Crystal; Space group; Functional; Calculated lowest direct bandgap [eV]
InSiTe3; No. 148; DFT-HSE06; 1.36